Computed values

formula	system	functional	remark	result
O dangling bond backed by one Si near the amorphous SiO2/monolayer MoS2 interface	d_int = 0.5 Å (in a-SiO2, from interface #1)	HSE06+D3(BJ)	one site in one model; includes a wider rearrangement of the stack; not converged with the cell's size; this method missed its lab check	effective correlation energy U (charge 0) -0.48 eV
hydrogen interstitial close to the amorphous SiO2/amorphous InGaZnO4 interface	distance to interface 2 = 0.3 Å, in a-SiO2, CN(O) = 1 at q = +1, CN(In) = 1 and CN(Zn) = 1 at q = -1	HISS	one site in one model; the H stays a proton, with its electrons on the stack's own atoms; a charge may be bound only by the small cell; its depth differs with its charge; the same calculation in HSE06 missed its lab check	effective correlation energy U (charge 0) -0.40 eV
hydrogen interstitial close to the amorphous HfO2/amorphous In3GaZn2O8 interface	host a-HfO2, depth from interface 2: 6.2 Å, bonded neighbors: 1 O at q = +1, 3 Hf at q = -1	r²SCAN	one site in one model; the H stays a proton, with its electrons on the stack's own atoms; a charge may be bound only by the small cell; the same calculation in HSE06 missed its lab check	effective correlation energy U (charge 0) -3.94 eV
SiO2 on Si(001) under 1.5% biaxial tension	Si dangling bond (backed by three Si, a centre of the Pb family) near the interface, d_int = 0.9 Å (in Si, from interface #1)	r²SCAN	one site in one model; the same calculation in HSE06 failed its lab check	effective correlation energy U (charge 0) 0.84 eV
interstitial H near the interface of nitrided SiO2 on the polar faces of 4H-SiC	3.5 Å into the amorphous SiO2 from interface 1, the Si face, (0001), of 4H-SiC against nitrided SiO2, bonded to 1 O at charge +1, bonded to 1 Si at charge -1	HISS	one site in one model; its depth differs with its charge; the same calculation in HSE06 missed its lab check	effective correlation energy U (charge 0) -1.18 eV
interstitial O in amorphous InGaZnO4	at a site where it rests at charge 0 as a peroxide ion, with O bonded to Ga at 1.94 Å, In at 2.21 Å, and O bonded to In at 2.10 Å, Zn at 2.17 Å	HISS	a learned potential made the glass; not checked against measurements, and a related check on crystals missed; a single hole may be bound too weakly; one site in one model	effective correlation energy U -1.11 eV
interstitial O near the interface of HfO2/SiO2 on Si(001)	0.6 Å into the Si from interface 1, the upper (001) face of Si against SiO2, bonded to 2 Si at charge 0, bonded to 2 Si at charge -2	HSE06	one site in one model; not converged with the cell's size; this method missed its lab check	effective correlation energy U (charge -1) -3.61 eV
interstitial molecular O2 in amorphous gallium zinc oxide (Ga:Zn = 2:1)	next to a void, where at charge 0 it settles as molecular O2 in the triplet state, both O atoms lacking bonds to metal cations	HSE06	a learned potential made the glass; not checked against measurements, and a related check on crystals missed; one site in one model	effective correlation energy U 0.41 eV
Ga_Hf point defect close to the interface of amorphous HfO2 on amorphous InGaZn4O7	6.1 Å deep in the a-HfO2 layer measured from interface 1, bonded to 7 O	r²SCAN	one site in one model; includes a wider rearrangement of the stack; the same calculation in HSE06 missed its lab check	effective correlation energy U (charge 0) -0.57 eV
amorphous indium gallium zinc oxide (In:Ga:Zn = 1:1:2 in atomic ratio) with interstitial oxygen	at a site where it rests at charge 0 as a peroxide ion, with O bonded to Ga at 2.14 Å, Zn at 2.16 Å, In at 2.22 Å, and O bonded to Ga at 1.91 Å, Zn at 2.10 Å, Zn at 2.11 Å	r²SCAN	a learned potential made the glass; not checked against measurements, and a related check on crystals missed; a single hole may be bound too weakly; one site in one model	effective correlation energy U -0.32 eV
+2 charge state of the peroxide created when holes self-trap in amorphous 3:1:1 In-Ga-Zn oxide	in a few-Å radius around an O site at the VB edge, original nearest neighbors Zn 1.88 Å, Zn 1.97 Å, In 2.09 Å	DD-PBE0	a learned potential made the glass; not checked against measurements, and a related check on crystals missed; a single hole may be bound too weakly; one site in one model	effective correlation energy U -0.56 eV
interstitial molecular O2 in amorphous gallium zinc oxide (Ga:Zn = 1:1)	next to a void, where at charge 0 it settles as molecular O2 in the triplet state, both O atoms lacking bonds to metal cations	HSE06	a learned potential made the glass; not checked against measurements, and a related check on crystals missed; one site in one model; includes a lasting rearrangement of the glass	effective correlation energy U -0.76 eV
hydrogen interstitial close to the amorphous Al2O3/amorphous InGaZn4O7 interface	host a-Al2O3, depth from interface 2: 1.5 Å, bonded neighbors: 1 O at q = +1, 2 Al at q = -1	HSE06	one site in one model; its depth differs with its charge; this method missed its lab check	effective correlation energy U (charge 0) -3.83 eV
interstitial O in amorphous In-Ga-Zn oxide (In:Ga:Zn = 1:4:1)	at a site where it rests at charge 0 as a peroxide ion, with O bonded to Ga at 1.90 Å, Zn at 2.00 Å, and O bonded to Ga at 2.00 Å, Ga at 2.18 Å	DD-PBE0	a learned potential made the glass; not checked against measurements, and a related check on crystals missed; a single hole may be bound too weakly; one site in one model	effective correlation energy U 0.21 eV
one N atom replacing one O atom in amorphous In-Zn oxide (In:Zn atomic ratio 1:2)	O site, d(O–Zn) = 1.88, 1.92, 1.94, 2.12 Å in the pristine structure	r²SCAN	a learned potential made the glass; not checked against measurements, and a related check on crystals missed; a single hole may be bound too weakly; one site in one model; in a larger cell the conduction band may take its electrons	effective correlation energy U 0.58 eV
N on O's site in amorphous In-Ga oxide (In:Ga = 2:1)	at an O site originally bonded to Ga at 1.81 Å, In at 2.14 Å, In at 2.28 Å	HISS	a learned potential made the glass; not checked against measurements, and a related check on crystals missed; a single hole may be bound too weakly; one site in one model	effective correlation energy U 0.92 eV
O vacancy in the vicinity of the a-InGa3Zn2O8/a-HfO2 interface	2.5 Å from interface 1 in a-InGa3Zn2O8, coordinated by 2 Ga and 1 In	HSE06	one site in one model; includes a wider rearrangement of the stack; not converged with the cell's size; a lower structure may be missing; this method missed its lab check	effective correlation energy U (charge +1) -0.91 eV
interstitial molecular O2 in amorphous indium gallium oxide (In:Ga = 1:1)	next to a void, where at charge 0 it settles as molecular O2 in the triplet state, both O atoms lacking bonds to metal cations	HSE06	a learned potential made the glass; not checked against measurements, and a related check on crystals missed; one site in one model	effective correlation energy U -0.13 eV
interstitial hydrogen near the interface between HfO2 and Si(001)	0.9 Å into the Si from interface 1, the upper (001) face of Si against HfO2, bonded to 1 O at charge +1, bonded to 1 Si at charge -1	TASK	one site in one model; its depth differs with its charge; the same calculation in HSE06 missed its lab check	effective correlation energy U (charge 0) -1.98 eV
O2 molecule at an interstitial site in amorphous InGaZnO with an In:Ga:Zn ratio of 10:1:1	mean of void-adjacent sites	r²SCAN	a learned potential made the glass; not checked against measurements, and a related check on crystals missed	effective correlation energy U 0.17 eV
amorphous indium gallium zinc oxide (In:Ga:Zn = 4:1:1 in atomic ratio) with interstitial oxygen	at a site where it rests at charge 0 as a peroxide ion, with O bonded to Zn at 2.08 Å, In at 2.16 Å, and O bonded to In at 2.18 Å, In at 2.31 Å, Zn at 2.36 Å	HSE06 (relaxed in HSE06)	a learned potential made the glass; not checked against measurements, and a related check on crystals missed; one site in one model	effective correlation energy U -0.87 eV
interstitial H near the interface of amorphous HfO2 on amorphous SiO2	4.0 Å into the amorphous HfO2 from interface 2, bonded to 1 O at charge +1, bonded to 3 Hf at charge -1	HSE06	one site in one model; the H stays a proton, with its electrons on the stack's own atoms; not converged with the cell's size; its depth differs with its charge; this method missed its lab check	effective correlation energy U (charge 0) -2.00 eV
nitrogen incorporated in place of oxygen in an amorphous oxide of In, Ga and Zn in the atomic ratio 2:2:1	O site originally coordinated by Ga (1.84 Å), Zn (2.02 Å) and In (2.09 Å)	DD-PBE0	a learned potential made the glass; not checked against measurements, and a related check on crystals missed; a single hole may be bound too weakly; one site in one model	effective correlation energy U 0.66 eV
one N atom replacing one O atom in amorphous In-Ga oxide (In:Ga atomic ratio 3:1)	oxygen position formerly bound to one gallium (1.97 Å) and three indium atoms (2.12, 2.19, 2.32 Å)	r²SCAN	a learned potential made the glass; not checked against measurements, and a related check on crystals missed; a single hole may be bound too weakly; one site in one model	effective correlation energy U 0.34 eV